First-principles data

DFT (r2SCAN) gives PdHf4As2Te4 (P2/m, No. 10) a shear modulus of 34 GPa and a Young's modulus of 90 GPa. hybrid DFT (HSE06) predicts that LiReO4 (P-1) has a calculated least direct gap of 5.74 eV. hybrid DFT (HSE06) predicts that MgZr4Pt4Au2Pb4Sn (I-4, No. 82) has a calculated band gap of 0.37 eV. DFT (r2SCAN) gives ZnInGaSnN4 (P-421m) a density of 6.55 g/cm³ and a cohesive energy of 3.82 eV/atom. r²SCAN+rVV10 gives Cs4ZnSe3 (P-1, No. 2) a magnetic moment of 0.00 μB/atom. DFT (r2SCAN) gives the (100) surface of TaRu4Al3 (P4/mmm) a surface energy of 2.65 J/m2. hybrid DFT (HSE06) gives Th2N2Te (P42/nmc, No. 137) a calculated band gap of 2.40 eV. r²SCAN+rVV10 predicts that KBa2BiI2 (P-3m1, No. 164) has a shear modulus of 11 GPa and a Young's modulus of 27 GPa. hybrid DFT (HSE06) gives Tl2CaSe2 (P-3m1, No. 164) a calculated least direct gap of 1.81 eV and a calculated band gap with spin-orbit coupling of 1.13 eV. r²SCAN+U gives MnWO4 (P2/c) a formation energy of -2.25 eV/atom. Measurements on MnWO4 (P2/c) find a formation enthalpy of -1305 kJ/mol, or -2.254 eV/atom (monoclinic, 298 K). r²SCAN+rVV10 predicts that CsGaTe2 (C2/c, No. 15) has a magnetic moment of 0.00 μB/atom. DFT (r2SCAN) predicts that a (102) slab of Sr3Pt2Cu (Pnma, No. 62) has a work function of 2.67 eV. hybrid DFT (HSE06) gives Sc2S3 (P-1, No. 2) a calculated least direct gap of 2.66 eV. When Sc2S3 (Fddd) is measured, the band gap is 2.78 eV. DFT (PBEsol) predicts that CsSc3Ru2Sn (I4/mmm, No. 139) has a shear modulus of 21 GPa and a Young's modulus of 51 GPa. HSEsol predicts that MgCdSn2As4 (I-4, No. 82) has a magnetic moment of 0.00 μB/atom. DFT (r2SCAN) gives Bi12RuO20 (I23, No. 197) a magnetic moment of 0.00 μB/atom.